Crystal	System	Theory	Remark	Result
a-HfO₂ with a surface OH coverage of 6.7 per nm²	reaction O-[C3H9Si]* + Hf(MeCp)2Me(OMe) → O-Hf(MeCp)2(OMe)* + [C3H9Si]Me (Hf(MeCp)2Me(OMe) = methoxo(methyl)bis(methylcyclopentadienyl)hafnium) at a full inhibitor layer of (dimethylamino)trimethylsilane (bound by SiMe3(NMe2) + H* → SiC3H9* + C2H7N; 2.5 per nm²), less one molecule per cell,, 1.19 nm² surface unit cell, gas-phase pressure of 10 Pa	transition-state theory on rev-vdW-DF2//r2SCAN+rVV10	not checked against measurements; an unconfirmed saddle; one patch of a glass that a learned potential made; with estimated vibrations	log10(r_net / s⁻¹) per site at 150 °C, competing reactions neglected -30.7; log10(r_net / s⁻¹) per site at 250 °C, competing reactions neglected -25.9; log10(r_net / s⁻¹) per site at 350 °C, competing reactions neglected -22.6
Si–Cl bond cleavage in SiH₃-Cl via acid hydrolysis with H₃O⁺ in water	3 additional explicit water molecules, 1 M etchant, associative mechanism	ωB97M-V/C-PCM//B3LYP-D4	this method missed its lab check; probably too high, as the hydronium must stay beside the bond	Gibbs free energy of the reactant complex relative to the separated reactants at 25 °C 35.7 kJ mol⁻¹; Gibbs free energy of the intermediate (adduct) relative to the separated reactants at 25 °C 60.5 kJ mol⁻¹; ΔG‡ of the second TS (Si–Cl scission with H transfer, 25 °C) measured from the separated reactants 74.3 kJ mol⁻¹; Gibbs free energy change from the separated reactants to the product complex at 25 °C 59.5 kJ mol⁻¹
amorphous oxide of In and Ga in the atomic ratio 1:5	O atom (neighbours Ga at 1.89 Å (which has 3 O), Ga at 2.03 Å (5 O), In at 2.29 Å (6 O); 2.49 Å from the defect) at an O vacancy (charge +1; the missing O was bonded to 3 Ga; nearest metals Ga at 1.6 Å, Ga at 1.8 Å, Ga at 2.1 Å, Ga at 3.2 Å and Ga at 3.9 Å)	LAK on r2SCAN geometries	not checked against measurements; a learned potential made the glass; this form is never the stable one in HSE06	¹⁷O isotropic hyperfine coupling constant -52.4 MHz; principal ¹⁷O hyperfine coupling constant of smallest magnitude -37.4 MHz; intermediate-magnitude ¹⁷O A-tensor principal component -38.4 MHz; largest-magnitude principal value of the ¹⁷O hyperfine tensor -81.5 MHz
α-cristobalite SiO₂(101) surface with 4.9 single silanol groups per nm²	band of the bend of OH bonded to Si (the 3rd highest in wavenumber of 3 such; 3 modes per cell) at the reacting site after the step O-H* + Si(nPr)(OMe)3 → O-Si(nPr)(OMe)2* + MeOH, in-plane cell area of 1.6 nm²	r2SCAN+rVV10	such values missed their lab check in r2SCAN+rVV10; the product may have lower forms	harmonic wavenumber of the lowest mode in the band 901 cm⁻¹; max. harmonic freq. in the band 935 cm⁻¹; harmonic vibrational frequency for an electric field normal to the surface 935 cm⁻¹; harmonic wavenumber for an electric field parallel to the surface 910 cm⁻¹